Computed values

Compound	Space group	Case	Method	Remark	Result
LiInO2	I41/amd	at 5 GPa	rSCAN	-	hole eff. mass (directional harmonic avg.) 0.879 mₑ
LiLu4AlSe8	F-43m, No. 216	+1.2% biaxial strain in the (110) plane	GGA-PBE	-	hole eff. mass (directional harmonic avg.) 0.381 mₑ
ordered Mg0.5Cd0.5PbO2	I4mm, No. 107	-0.8% biaxial strain in the (001) plane	rVV10	doubtful: the gap is so narrow that the bands may be inverted	hole eff. mass (directional harmonic avg.) 1.187 mₑ
Sc2BiFeO6	Cm, No. 8	-	DFT-LDA	doubtful	hole eff. mass (directional harmonic avg.) 2.018 mₑ
ordered Li2Zr0.5Ti0.5SiO5	P4mm, No. 99	+2.4% biaxial strain in the (001) plane	PW91+U	-	hole eff. mass (directional harmonic avg.) 1.520 mₑ
Ge2SiN4	Imma, No. 74	+3.6% shear strain between [001] and [100]	GGA-PBEsol	doubtful	hole eff. mass (directional harmonic avg.) 0.890 mₑ
sodium lanthanum titanate (NaLaTi2O6)	P4/mmm, No. 123	-	optB88-vdW	doubtful	hole eff. mass (directional harmonic avg.) 1.411 mₑ
AlTaO4	Cmc21	+3% uniaxial strain along [001]	GGA-PBE	doubtful	hole eff. mass (directional harmonic avg.) 1.337 mₑ
ordered Ba0.5Ca0.5FCl	R-3m, No. 166	at 4 GPa	DFT-LDA	-	hole eff. mass (directional harmonic avg.) 3.193 mₑ
GaBP2	R3m, No. 160	-	vdW-DF-C09	-	hole eff. mass (directional harmonic avg.) 0.266 mₑ; VRH shear modulus G 77.94 GPa; modulus of elasticity (Hill average) 188.7 GPa; elastic stiffness coefficient c11 209.2 GPa; elastic stiffness coefficient c12 50.67 GPa
GeSb2S4	R3m, No. 160	+1.5% biaxial strain in the (0001) plane	rev-vdW-DF2	doubtful: the gap is so narrow that the bands may be inverted	hole eff. mass (directional harmonic avg.) 0.350 mₑ
PbZrO3	I4/m	on the lattice of PbTiO3	GGA-PBE	-	hole eff. mass (directional harmonic avg.) 1.187 mₑ
NaHP2O6	R32, No. 155	-	GGA-PBEsol	-	hole eff. mass (directional harmonic avg.) 2.190 mₑ
BiInSe2Te	R3m, No. 160	-	DFT-LDA	doubtful: the gap is so narrow that the bands may be inverted	hole eff. mass (directional harmonic avg.) 0.227 mₑ
LiSbSe2	R-3m, No. 166	-	GGA-PBEsol	-	hole eff. mass (directional harmonic avg.) 0.700 mₑ; VRH shear modulus G 26.40 GPa; modulus of elasticity (Hill average) 65.80 GPa; elastic stiffness coefficient c11 90.28 GPa; elastic stiffness coefficient c12 26.94 GPa
perovskite cesium cadmium fluoride	-	+1.2% uniaxial strain along [001]	r²SCAN	doubtful	hole eff. mass (directional harmonic avg.) 1.071 mₑ